{"formula": "K3SiTe3", "sg": "#12", "xc": "HSE06", "calculated bandgap [eV]": 2.62}
{"formula": "GePd4 (1-11) surface", "sg": "#2", "xc": "r2SCAN", "workfunction [eV]": 4.93}